Simulation summary

compound  symmetry  system  method  remark  result
Y2ScGaC (yttrium scandium gallium carbide)  P4/mmm, #123  -  OFR2  -  average DOS within approximately ±0.4 eV of the Fermi level 0.328 states/eV per atom
MgHf2C (magnesium hafnium carbide)  R-3m, #166  -  PBEsol  -  average DOS within approximately ±0.4 eV of the Fermi level 0.452 states/eV per atom
MnCrS4 (manganese chromium sulfide)  P-6m2, #187  1 + 1 superlattice  rev-vdW-DF2+SOC  -  average DOS within approximately ±0.4 eV of the Fermi level 0.339 states/eV per atom; highest spin magnetic moment among all atomic sites 1.131 Bohr magnetons; highest atom-resolved orbital moment mL in absolute value 0.048 Bohr magnetons
MnCo6Pt intermetallic  Pmm2, #25  -  PBEsol  doubtful  average DOS within approximately ±0.4 eV of the Fermi level 1.210 states/eV per atom; spin polarization P close to the Fermi level -25.58 %; highest spin magnetic moment among all atomic sites 1.657 Bohr magnetons
VWIr4 intermetallic  P2/m, #10  1 + 1 superlattice  HSE06  -  average DOS within approximately ±0.4 eV of the Fermi level 0.691 states/eV per atom
CrTi2HfC4 (chromium titanium hafnium carbide)  Cm, #8  -  WC  -  average DOS within approximately ±0.4 eV of the Fermi level 0.393 states/eV per atom; spin polarization P close to the Fermi level 34.17 %; highest spin magnetic moment among all atomic sites 1.183 Bohr magnetons
ordered Ta0.5Nb0.5S2  P-3m1, #164  4 + 4 superlattice  LDA  -  average DOS within approximately ±0.4 eV of the Fermi level 0.684 states/eV per atom
AsCu2PZr8  P422, #89  1 + 1 superlattice  r2SCAN  -  average DOS within approximately ±0.4 eV of the Fermi level 0.841 states/eV per atom